## scheelite LiLuF4
GGA-PBEsol results
volume: 11.5 Å³/atom